Computed values

- As1 Bi1 Ga2 Sn4 (I4̄, no. 82): hybrid DFT (HSE06) theoretical VBM–CBM gap 0.00 eV